Calculated properties

When an O atom (bonded to 2 In, 1 Ga and 1 Zn; 3.00 Å from the defect) at interstitial H (charge -1; as a hydroxyl; nearest metals Ga at 2.4 Å, Ga at 2.4 Å, In at 2.6 Å, In at 2.7 Å and In at 2.9 Å) in InGaZnO₄ quenched into the amorphous state at 3 K ps⁻¹ is calculated with HSE06 on r2SCAN geometries (remark: such values missed their lab check; a learned potential made the glass; metals trap two of the electrons, and in HSE06 such forms are almost never as stable as charge +1), the ¹⁷O NMR quadrupolar coupling parameter C_Q is 3.34 MHz.